First-principles data

## Cmc2₁ Bi₂SiO₅ (110)/P4̄3m Cu₃NbS₄ (110) interface
r2SCAN+rVV10 with HSE06 band edges results
remark: this method missed its lab check
barrier height for electrons going from Cu₃NbS₄ to Bi₂SiO₅: -0.03 eV

## rhombohedral LaAlO3 (R-3c), Hf on Al's site next to N on O's site
PBE0 results
remark: Hf_Al–N_O(+4) has rearranged away from the named sites; Hf_Al–N_O(+4) may not be converged
trap level Et − Ev (+2/+4): 1.42 eV

## Ba₅AuZn₄ (P4/mmm, #123)
r2SCAN results
main component Vzz of the EFG tensor at Au: -6.85 ×10²¹ V/m²
EFG asymmetry parameter η at the Au site: 0.00
Au quadrupolar coupling constant CQ (absolute value): 90.6 MHz
highest Au NQR frequency: 45.3 MHz

## YZrPt (Pnma, #62)
r2SCAN results
main component Vzz of the EFG tensor at Pt: 22.2 ×10²¹ V/m²
EFG asymmetry parameter η at the Pt site: 0.12

## Pt₅ZnGe (P4/mmm, #123)
r2SCAN results
Ge quadrupolar coupling constant CQ (absolute value): 0.808 MHz
highest Ge NQR frequency: 0.135 MHz

## Ca₂InSbO₆ (P2₁/c, #14), p-type carriers
HSE06+SOC results
remark: The holes are so heavy that they may hop rather than move in bands, which the calculation assumes
600 K Seebeck coefficient when doped to 1e+18 carriers per cubic centimeter: 834 μV K⁻¹
600 K Seebeck coefficient when doped to 1e+19 carriers per cubic centimeter: 636 μV K⁻¹
600 K Seebeck coefficient when doped to 1e+20 carriers per cubic centimeter: 438 μV K⁻¹
600 K Seebeck coefficient when doped to 1e+21 carriers per cubic centimeter: 243 μV K⁻¹

## FeCoGa₂ (I4/mmm, #139)
r2SCAN+SOC results
Fe orbital magnetic moment (spin quantization axis along c): 0.041 Bohr magnetons
Co orbital magnetic moment (spin quantization axis along c): 0.038 Bohr magnetons
Fe orbital magnetic moment (spin quantization axis along a): 0.050 Bohr magnetons
Co orbital magnetic moment (spin quantization axis along a): 0.046 Bohr magnetons

## Ag₂SnF₇ (C2/c, #15)
r2SCAN shifted to the HSE06 gap results
real part of the complex refractive index at 589 nm: 1.33